DFT results

Task: estimate the scalar-relativistic ωB97M-V result for an isolated pair of neutral Na and Hf atoms (lowest electronic state found, head-on collision, by centre-of-mass energy) (remark: not checked against measurements).
Answer: classical turning point at 300 eV 0.735 Å, classical turning point at 1000 eV 0.522 Å and classical turning point at 3000 eV 0.3587 Å

Q: What does scalar-relativistic r2SCAN give for an isolated pair of neutral Kr and Ir atoms (lowest electronic state found, head-on collision, by centre-of-mass energy) (remark: not checked against measurements; lacks spin-orbit coupling, which matters here)?
A: The classical turning point at 1 eV is 2.171 Å, the classical turning point at 3 eV is 1.930 Å, the classical turning point at 10 eV is 1.690 Å, the classical turning point at 30 eV is 1.448 Å and the classical turning point at 100 eV is 1.178 Å.

Q: What does scalar-relativistic r2SCAN give for a pair of neutral V and Bi atoms in vacuum (lowest state identified, atoms colliding head-on, vs. initial relative kinetic energy) (remark: not checked against measurements; r2SCAN's free V atom has a configuration that isn't the lowest in CCSD(T); lacks spin-orbit coupling, which matters here)?
A: The classical turning point at 1 eV is 2.028 Å, the classical turning point at 3 eV is 1.918 Å, the classical turning point at 10 eV is 1.711 Å, the classical turning point at 30 eV is 1.466 Å, the classical turning point at 100 eV is 1.174 Å and the classical turning point at 300 eV is 0.902 Å.

Task: estimate the scalar-relativistic LDA result for a pair of neutral Zn and Pt atoms in vacuum (lowest state identified, atoms colliding head-on, vs. initial relative kinetic energy) (remark: not checked against measurements; lacks spin-orbit coupling, which matters here).
Answer: classical turning point at 1 eV 1.779 Å, classical turning point at 3 eV 1.705 Å, classical turning point at 10 eV 1.557 Å, classical turning point at 30 eV 1.363 Å and classical turning point at 100 eV 1.114 Å

Q: What does scalar-relativistic PBE0 give for a pair of neutral S and Y atoms in vacuum (lowest state identified, atoms colliding head-on, vs. initial relative kinetic energy) (remark: not checked against measurements)?
A: The classical turning point at 1000 eV is 0.531 Å and the classical turning point at 3000 eV is 0.3569 Å.

Task: estimate the scalar-relativistic Hartree-Fock result for a pair of neutral Be and Cs atoms in vacuum (lowest state identified, atoms colliding head-on, vs. initial relative kinetic energy) (remark: not checked against measurements).
Answer: classical turning point at 1000 eV 0.3851 Å and classical turning point at 3000 eV 0.2382 Å

Q: What does scalar-relativistic MP2 give for an isolated pair of neutral K and Cd atoms (lowest electronic state found, head-on collision, by centre-of-mass energy) (remark: not checked against measurements)?
A: The classical turning point at 1000 eV is 0.591 Å and the classical turning point at 3000 eV is 0.4007 Å.

Task: estimate the scalar-relativistic ωB97M-V result for a pair of neutral In and Pb atoms in vacuum (lowest state identified, atoms colliding head-on, vs. initial relative kinetic energy) (remark: not checked against measurements; lacks spin-orbit coupling, which matters here).
Answer: classical turning point at 1 eV 2.193 Å, classical turning point at 3 eV 2.053 Å, classical turning point at 10 eV 1.818 Å, classical turning point at 30 eV 1.568 Å and classical turning point at 100 eV 1.287 Å